HfTi3B8 (P6/mmm) was studied in MS2 (remark: doubtful: it includes the strain energy of another functional's geometry), where its mixing energy relative to TiB2 and HfB2 in the P6/mmm structure equals 16.89 meV/atom.